Simulation summary

Al2Se2Te (space group #109); PET-OMAD-S+D3(BJ) (machine-learned potential); C44: 23.21 GPa; ν_VRH: 0.215; polycrystalline longitudinal sound velocity: 3.455 km/s; v_t (polycrystal): 2.083 km/s; Θ_D (elastic): 230.9 K
Mg3TiRh4 (space group R-3m); PET-OMAD-S (machine-learned potential); C44: 65.44 GPa; ν_VRH: 0.286; polycrystalline longitudinal sound velocity: 5.526 km/s; v_t (polycrystal): 3.024 km/s; Θ_D (elastic): 412.3 K
Hf3Ti4CN6 (space group #160); PET-OMAD-S (machine-learned potential); C44: 190.8 GPa; ν_VRH: 0.239
MgPb3S4 (space group R-3m); PET-MAD-S 1.6 (machine-learned potential); C44: 41.43 GPa; ν_VRH: 0.291; polycrystalline longitudinal sound velocity: 3.881 km/s; v_t (polycrystal): 2.107 km/s; Θ_D (elastic): 241.2 K
Sc5Bi4Te (space group #87); PET-MAD-S 1.6 (machine-learned potential); C44: 21.03 GPa; ν_VRH: 0.273; polycrystalline longitudinal sound velocity: 3.705 km/s; v_t (polycrystal): 2.070 km/s; Θ_D (elastic): 228.8 K
YPtZnAl2 (space group #107); PET-MAD-S 1.6 (machine-learned potential); C44: 42.10 GPa; ν_VRH: 0.365; polycrystalline longitudinal sound velocity: 4.301 km/s; v_t (polycrystal): 1.981 km/s; Θ_D (elastic): 251.7 K
LaRhPdGa2 (space group P4/nmm); PET-OMat-S (machine-learned potential); C44: 27.87 GPa; ν_VRH: 0.378; polycrystalline longitudinal sound velocity: 4.038 km/s; v_t (polycrystal): 1.786 km/s; Θ_D (elastic): 222.6 K
SrCaRh2Ge2 (space group P4mm); PET-OMAD-S (machine-learned potential); C44: 35.33 GPa; ν_VRH: 0.224
In3Al2P3Sb2 (space group #160); PET-OMat-S+D3(BJ) (machine-learned potential); C44: 23.15 GPa; ν_VRH: 0.302; hardness (Vickers, empirical estimate): 3.998 GPa; polycrystalline longitudinal sound velocity: 4.521 km/s; v_t (polycrystal): 2.409 km/s; Θ_D (elastic): 267.9 K
Co2AgCu (space group #139); MACE-MPA-0 (machine-learned potential); C44: 65.39 GPa; ν_VRH: 0.352
Hg4SrZn3O8 (space group #166); MACE-MPA-0+D3(BJ) (machine-learned potential); C44: 1.27 GPa; highest phonon frequency at q = 0 for the cell used in the calculation: 634.3 cm⁻¹; enthalpy of mixing ΔH_mix from the R-3m end members HgZnO2 and HgSrO2: 54.47 meV/atom; ν_VRH: 0.415
Mg4PtSn (space group #166); PET-MAD-S 1.6 (machine-learned potential); C44: 20.35 GPa; ν_VRH: 0.308
Sc3Rh2Ag (space group #123); PET-OMat-S (machine-learned potential); C44: 49.05 GPa; ν_VRH: 0.307; polycrystalline longitudinal sound velocity: 4.981 km/s; v_t (polycrystal): 2.627 km/s; Θ_D (elastic): 333.5 K
V7Ge (space group I4/mmm); PET-MAD-S 1.6 (machine-learned potential); C44: 51.00 GPa; ν_VRH: 0.369; polycrystalline longitudinal sound velocity: 5.958 km/s; v_t (polycrystal): 2.715 km/s; Θ_D (elastic): 383.1 K
La2RhPt3Si4 (space group #115); PET-OMAD-S (machine-learned potential); C44: 70.79 GPa; ν_VRH: 0.343
Y2CS (space group #194); SevenNet-0 (machine-learned potential); C44: 58.35 GPa; ν_VRH: 0.269; polycrystalline longitudinal sound velocity: 6.122 km/s; v_t (polycrystal): 3.440 km/s; Θ_D (elastic): 425.4 K
HfZr2TiN4 (space group #99); PET-OMat-S (machine-learned potential); C44: 107.3 GPa; ν_VRH: 0.265; polycrystalline longitudinal sound velocity: 7.119 km/s; v_t (polycrystal): 4.027 km/s; Θ_D (elastic): 591.0 K
LaScNi4 (space group #191); PET-OMat-S (machine-learned potential); C44: 22.63 GPa; highest phonon frequency at q = 0 for the cell used in the calculation: 250.0 cm⁻¹; ν_VRH: 0.389; polycrystalline longitudinal sound velocity: 4.318 km/s; v_t (polycrystal): 1.842 km/s; Θ_D (elastic): 241.4 K
CaAu4Ag2 (space group #139); PET-OMat-S (machine-learned potential); C44: 13.63 GPa; ν_VRH: 0.381; polycrystalline longitudinal sound velocity: 3.057 km/s; v_t (polycrystal): 1.341 km/s; Θ_D (elastic): 165.9 K
SrAuZn2Sn (space group #107); PET-OMat-S (machine-learned potential); C44: 15.25 GPa; ν_VRH: 0.376
Co4Cu3 (space group #166); MEAM (force field); C44: 52.36 GPa; ν_VRH: 0.340; polycrystalline longitudinal sound velocity: 5.540 km/s; v_t (polycrystal): 2.728 km/s; Θ_D (elastic): 404.7 K
ZrPdAg (space group #107); MACE-MPA-0 (machine-learned potential); C44: 64.39 GPa; ν_VRH: 0.341
NaAgIn2Te4 (space group #121); PET-OMat-S+D3(BJ) (machine-learned potential); C44: 7.52 GPa; ν_VRH: 0.392; polycrystalline longitudinal sound velocity: 2.881 km/s; v_t (polycrystal): 1.217 km/s; Θ_D (elastic): 124.9 K
VNi6Ge6 (space group P6/mmm); PET-OMat-S (machine-learned potential); C44: 64.33 GPa; ν_VRH: 0.330; polycrystalline longitudinal sound velocity: 5.192 km/s; v_t (polycrystal): 2.615 km/s; Θ_D (elastic): 369.5 K